Cd6Se5Te (#12), under 2 GPa by r2SCAN → electronic DOS in a window of about ±0.4 eV centered on the Fermi energy 0.197 states/eV per atom
HfMoSe3Te (P3m1) by rVV10 → lowest ω_opt(Γ) (< 0 if imaginary) 24.70 cm⁻¹